Task: estimate the r²SCAN+rVV10 result for an N atom (in C8H25HfN4; bonded to 2 C and Hf; one of 3 alike) of reacted Hf(NMe2)4 (split into C6H18HfN3 (on O) and C2H7N (with H from the slab, with no bond to the surface)) on (10-10) surface of GaN with one OH group bound to each outermost gallium atom and one hydrogen atom to each outermost nitrogen atom (surface coverage 1.01 nm⁻²) (remark: other products may be lower).
Answer: shortest N–C bond length 1.45 Å, N-C bond length (max) 1.46 Å, interatomic distance between bonded N and Hf atoms 2.13 Å and z coordinate relative to the highest non-hydrogen atom of the slab without adsorbate 1.5 Å

Q: What does r²SCAN+rVV10 give for an N atom (in C8H23HfN4; bonded to 2 C and Hf, and to C of the surface) of reacted Hf(NMe2)4 (split into C8H23HfN4 (on C) and H (on C)) on bare (100) face of diamond, reconstructed 2×1 with symmetric dimers (surface coverage 0.99 nm⁻²) (remark: other products may be lower)?
A: The shortest N–C bond length is 1.46 Å, the N-C bond length (max) is 1.52 Å, the interatomic distance between bonded N and Hf atoms is 2.58 Å, the N–C bond length to the surface is 1.51 Å and the z coordinate relative to the highest non-hydrogen atom of the slab without adsorbate is 1.5 Å.

Task: estimate the r²SCAN+rVV10 result for an N atom (in a molecule with no bond to the surface; bonded to 2 C and Sn; one of 3 alike) of intact adsorbed Sn(NMe2)4 on low-cristobalite SiO2 (101) facet carrying trimethylsilyloxy groups at 2.4/nm² and OH at 2.4/nm² (surface coverage 0.61 nm⁻²) (remark: one of several forms of this termination; at best metastable, as a reacted form is lower).
Answer: shortest N–C bond length 1.44 Å, N-C bond length (max) 1.45 Å, interatomic distance between bonded N and Sn atoms 2.04 Å and z coordinate relative to the highest non-hydrogen atom of the slab without adsorbate 2.2 Å

Q: What does r²SCAN+rVV10 give for an N atom (bonded to 2 C and Hf, and to Ru of the surface; one of 3 alike) of intact adsorbed Hf(NEt2)4 on uncovered (0001) face of ruthenium (surface coverage 0.63 nm⁻²)?
A: The shortest N–C bond length is 1.46 Å, the N-C bond length (max) is 1.48 Å, the interatomic distance between bonded N and Hf atoms is 2.16 Å, the N–Ru bond length to the surface is 2.27 Å and the z coordinate relative to the highest non-hydrogen atom of the slab without adsorbate is 2.4 Å.

Q: What does r²SCAN+rVV10 give for an N atom (bonded to 2 C and Si) of intact adsorbed (di-sec-butylamino)silane on uncovered (111) face of copper (surface coverage 1.14 nm⁻²)?
A: The shortest N–C bond length is 1.48 Å, the N-C bond length (max) is 1.49 Å, the interatomic distance between bonded N and Si atoms is 1.75 Å and the z coordinate relative to the highest non-hydrogen atom of the slab without adsorbate is 2.9 Å.